Calculated properties

TaRhP (space group No. 62) | r2SCAN | net spin moment 0.0 μB per atom